Simulation summary

With r2SCAN with HSE06's shift, we obtain for a-Si0.52Sr0.17Al0.16Y0.15OxNy (N/(N+O) = 0.07) (remark: a learned potential made the glass) a calculated optical band gap (Tauc) of 5.617 eV and an index of refraction at 633 nm of 1.674.

With r2SCAN with HSE06's shift, we obtain for a-Si0.67Mg0.33OxNy (N/(N+O) = 0.39) (remark: a learned potential made the glass) a calculated optical band gap (Tauc) of 5.172 eV and an index of refraction at 633 nm of 1.757.

With r2SCAN with HSE06's shift, we obtain for a-Si0.85B0.15OxNy (N/(N+O) = 0.77) (remark: a learned potential made the glass) a calculated optical band gap (Tauc) of 4.631 eV and an index of refraction at 633 nm of 1.918.

With r2SCAN with HSE06's shift, we obtain for a-Hf0.71La0.23Al0.06OxNy (N/(N+O) = 0.36) (remark: a learned potential made the glass) a calculated optical band gap (Tauc) of 3.586 eV and an index of refraction at 633 nm of 2.311.